DFT results

r²SCAN run on Zn6LaCa2 [No. 191] finished: DOS at E_F = 0.66 per eV per atom
r²SCAN run on ErPdSb [F-43m] (remark: 4f levels left out) finished: band-gap shift per unit pressure = 2.7 meV/GPa, computed band-gap deformation potential dE_g/d ln V = -0.27 eV, computed hydrostatic deformation potential of the lowest direct gap (dE/d ln V) = -2.87 eV, hydrostatic bulk modulus = 100 GPa
r²SCAN run on SnPt5Ge [No. 123] finished: bare plasma frequency ω_pl = 2.71 eV, Fermi velocity v_F (rms) = 6.06 ×10⁵ m/s, product of electrical resistivity ρ and carrier mean free path λ = 43.7 ×10⁻¹⁶ Ω m², smallest intraband plasma frequency = 2.64 eV, plasma frequency along the direction where it is highest = 2.84 eV, electrical resistivity times electron mean free path (ρ·λ) for transport along the best axis = 42.8 ×10⁻¹⁶ Ω m²
r²SCAN run on LaRu2Ga5 [Immm] finished: bare Drude plasma energy = 3.98 eV, minimum unscreened ħω_p over polarizations = 3.01 eV, energy of the lowest-lying plasmon = 14.09 eV, plasmonic quality factor −ε_1/ε_2 at 633 nm = 0.16, solar absorptance of an opaque sample = 42 %, luminous transmittance of a 10 nm thick film = 31 %